Crystal; Space group; System; Method; Bulk modulus K [GPa]
GeNi4TiZn2; Immm; -; DFT (PBEsol); 173
AlPSe2Te2; P1; -; DFT (r2SCAN); 18
Cs2NaGaBr6; Fm-3m; on the lattice of Cs2NaInBr6; BEEF-vdW; 12
SrCaAg2O4; C2/c; -; SevenNet-0+D3(BJ) (machine-learned potential); 87
O6PdSr2Zr; Fm-3m; -; MACE-MPA-0 (machine-learned potential); 138
ordered Ti2Sn0.5Si0.5N; P-6m2; -; hybrid DFT (HSE06); 184
FeGaMnV; P4_222; -; DFT (PBEsol); 233
CoNi2PtSi4; Pm; -; PET-OMat-S (machine-learned potential); 175